Simulation summary

The (110) surface of Cu2CdGeTeSe3 (space group Cm) (ending in half a plane of Te over Cd) was studied in r²SCAN+rVV10, where its work function φ equals 4.58 eV.

Within r²SCAN with HSE06 band edges, In on Mg's site in AgMgInF6 (space group P42nm) is found to have an unpaired electron count at charge +1 of 0.00, an unpaired electron count at charge 0 of 1 and an unpaired electron count at charge -1 of 0.00.

Within DFT-r2SCAN, AlB2-type manganese diboride (10-10) (outermost layer a half layer of Mn, subsurface B) is found to have a work function φ of 4.45 eV. Measurements on MnB2 (P6/mmm) find a work function of 4.13 eV (298 K).

Interstitial Pb in PbZrO3 (space group Pbam) was studied in r²SCAN with HSE06 band edges, where its unpaired electron count at charge +4 equals 0.00, its unpaired electron count at charge +2 equals 0.00, its unpaired electron count at charge 0 equals 0.00, its unpaired electron count at charge -1 equals 1, its unpaired electron count at charge -2 equals 0.00 and its unpaired electron count at charge -4 equals 0.00.

The (110) surface of Ag2GaAlTe4 (space group I-4) (ending in Te over AgGa, from the bulk band edges) was studied in r²SCAN+rVV10, where its electron affinity (EA) equals 4.04 eV.

The (001) surface of Y4PtS2 (space group Cmcm) (ending in half a plane of YPt over Y) was studied in DFT-r2SCAN, where its surface energy equals 1.26 J m-2.

The (110) surface of La11Y5O24 (space group C2) (ending in LaO2 over Y2O, from the bulk band edges) was studied in DFT-HSE06, where its VBM depth below vacuum equals 5.30 eV.

Mg2Pt5Ga (space group Pbam) was studied in DFT-r2SCAN, where its ΔE$_f$ equals -0.79 eV/atom.

An oxygen–tin divacancy in cassiterite (stannic oxide) was studied in DFT-HSE06 (remark: v_O–v_Sn(+2) can rearrange into a lower defect; the host may rearrange around v_O–v_Sn(+2); a lower state of v_O–v_Sn(+2) may be missing; the host may rearrange around v_O–v_Sn(+1); v_O–v_Sn can rearrange into a lower defect), where its transition level ε(2+/+) measured from the VBM equals 1.05 eV and its transition level ε(2+/+) measured down from the CBM equals 1.79 eV.

Substitutional Eu on the Ga site in Al$_3$GaAs$_4$ (space group P-43m) (in the growth that favours it most) was studied in r²SCAN with HSE06 band edges, where its formation energy at the VBM for charge state +2 equals 2.97 eV, its formation energy at the VBM for charge state 0 equals 2.41 eV and its formation energy at the VBM for charge state -1 equals 3.30 eV.

Within DFT-r2SCAN, Hf$_4$C$_3$N (0001) (space group R-3m) (outermost layer a half layer of N, subsurface Hf) is found to have a surface energy of 3.04 J m-2.

The O vacancy in lanthanum rhodate (space group Pnma) (site 8d at 0.2 0.55 0.7, in the growth that favours it most) was studied in r²SCAN with HSE06 band edges (remark: further charges may be stable), where its energy of defect formation with the Fermi level at the gap centre equals 1.85 eV.